At the one-shot HSE06 on r2SCAN+rVV10 orbitals and geometries level, an unsupported (110) nanosheet comprising 8 cationic layers of m-ZrO2 (P21/c) (with 4 adsorbed H2O per face in a 39 Å² surface unit cell) (remark: not checked against measurements) shows a ΔE vs. bulk m-phase (P21/c) and free H2O at 0 K of -136.0 meV per cation. According to one-shot HSE06 on r2SCAN+rVV10 orbitals and geometries, an unsupported (011) nanosheet comprising 8 cationic layers of m-Hf0.5Zr0.5O2 (P21/c) (layered Hf/Zr ordering, 2 adsorbed H2O per face, 38 Å² surface cell) (remark: not checked against measurements) has a ΔE vs. bulk m-phase (P21/c) and free H2O at 0 K of 43.3 meV per cation. According to HSE06 on r2SCAN+rVV10 geometries, a free-standing (010) film of 6 cation layers cut from monoclinic (P21/c) HfO2 (with 3 H2O taken up on each face per 26 Å² cell) (remark: not checked against measurements) has a ΔE vs. bulk m-phase (P21/c) and free H2O at 0 K of -114.6 meV per cation.